First-principles data

1. a free-standing (111) film of 3 cation layers cut from non-polar orthorhombic (Pbcn) HfO2, indexed on a 4.9 × 5.7 × 5.2 Å cell, bare: HSE06 on r2SCAN+rVV10 geometries (remark: not checked against measurements; it may have no barrier to the lower form; only metastable; the k-mesh can miss a band edge) ionisation potential averaged over the two faces 7.75 eV, mean electron affinity of the two faces 2.23 eV, theoretical band-gap energy (counting any surface states) 5.5 eV
2. wurtzite aluminium nitride, substitutional carbon impurity at the nitrogen site next to a vacant nitrogen site (CN–VN), charge -1, spin 1/2, about Cs symmetry, nucleus: Al with 3 N at 1.89 to 1.91 Å, 3.07 Å from the atom with the most spin: DFT-HSE06 (remark: the isotropic part lacks core polarization) principal ²⁷Al hyperfine coupling of smallest magnitude 175 MHz, intermediate-magnitude principal component of A(²⁷Al) 179 MHz, largest-magnitude principal value of the ²⁷Al hyperfine tensor 220 MHz
3. gaseous MoF6, partial pressure 10 Pa in 100 Pa of N$_2$: unimolecular rate theory on ωB97M(2)//PBE0-D3(BJ) (remark: the same calculation in ωB97M-V missed its lab check on main-group rates) upper-limit log10 k$_{tot}$ (k$_{tot}$ in s⁻¹), single-step unimolecular dissociation, all channels, 100 °C -32.2, upper-limit log10 k$_{tot}$ (k$_{tot}$ in s⁻¹), single-step unimolecular dissociation, all channels, 200 °C -21.4, upper-limit log10 k$_{tot}$ (k$_{tot}$ in s⁻¹), single-step unimolecular dissociation, all channels, 300 °C -14.5, upper-limit log10 k$_{tot}$ (k$_{tot}$ in s⁻¹), single-step unimolecular dissociation, all channels, 400 °C -9.6, lower-limit temperature for total one-step unimolecular decomposition at 0.01 s⁻¹ 685 °C
4. C14 ZrAl2 (P63/mmc): rev-vdW-DF2 harmonic formation enthalpy at 298 K -0.537 eV per atom
5. O dangling bond (backed by one Si) with F in place of the O near the interface of SiO2 on Si(001), within non-crystalline SiO$_2$, 4.0 Å from interface no. 1: DFT-r2SCAN (remark: one site in one model; not checked against measurements) passivation reaction energy (negative if exothermic) exchanging atoms with F2 molecules and O2 molecules (Fermi level at mid-gap of Si) -2.31 eV
6. amorphous SiO$_2$ sandwiched between TiN(001) electrodes with 1.7 additional O atoms/nm², O atom (bonded to 2 Si at 1.71 Å and 1 Ti at 2.19 Å; 2.1 Å into the amorphous SiO2 from the electrode's outer plane) in a stack: PBEsol ΔSCF on r2SCAN geometries (remark: atoms' shifts narrowly missed their lab check; one small model of the interface; the shift's zero is unsure by a few tenths of an eV) ΔBE(O 1s) vs. the mean in amorphous SiO$_2$ at 3–5.5 Å from the metal -0.02 eV, initial-state contribution to the O 1s core-level shift relative to the mean line in the amorphous SiO$_2$ at 3 to 5.5 Å from the metal 0.53 eV, final-state term of ΔE$_B$(O 1s) relative to the mean line 3–5.5 Å from the metal in a-SiO$_2$ -0.55 eV
7. amorphous InGaZnO4 (cooled at 3 K/ps), mean spectrum of 8 random O atoms, defect-free, quenched sample 1, 1 eV broadening, energy scale calibrated to ZnO's measured peak: r2SCAN with a full core hole (remark: not checked against measurements; a learned potential made the glass) X-ray absorption cross section at the single peak of the oxygen K edge 0.97 Mb
8. Cu (copper) (Fm-3m, cubic), vacancy-trapped boron, equilibrium vacancies, 1 bar B$_2$H$_6$ + 1 bar H$_2$, compound formation excluded: DFT-r2SCAN (remark: not checked against measurements) log10 of the equilibrium concentration of dissolved B in atoms per host atom at 100 °C -15.6, log10 of the equilibrium concentration of dissolved B in atoms per host atom at 400 °C -5.4
9. C54-TiSi$_2$(111) slab with one Nb atom substituted at the Ti site 4.7 Å below its Si-terminated surface, a < b < c setting: rev-vdW-DF2 (remark: the clean surface is partly reconstructed; run without spin, though it may be magnetic) h_Nb above the clean-surface top atomic plane -4.68 angstrom, Nb displacement from the ideal lattice site 0.01 angstrom, shortest Nb–Si distance 2.58 angstrom, Bader effective charge of Nb 0.71 e, maximum displacement of the host atoms 0.05 angstrom
10. reaction Al(N(CH3)2)(dmap)* → Al(dmap)* + N(CH3)2* on Al/Ni-terminated NiAl(110), dmap: 1-dimethylamino-2-propoxide: rev-vdW-DF2 (remark: this method puts whole depositions too far uphill) reaction energy with each species adsorbed separately 0.93 eV
11. AlHCl adsorbed on the Ru (0001) facet: RPBE//rev-vdW-DF2 (remark: the same calculation in rev-vdW-DF2 missed its lab check) formation energy referenced to solid aluminum and HCl gas -2.71 eV
12. RhSi (rhodium monosilicide) (P2$_1$3, cubic), oxygen interstitial defect ($\mathrm{O_{i}}$): DFT-r2SCAN (remark: not checked against measurements) relative formation energy of O (most stable site = 0) under extreme Rh-rich conditions, at which a native defect forms at no energy cost 1.23 eV, relative formation energy of O (most stable site = 0) under extreme Si-rich conditions, at which a native defect forms at no energy cost 1.77 eV, formation energy relative to the most stable O site, at the midpoint of the chemical potential range 0.67 eV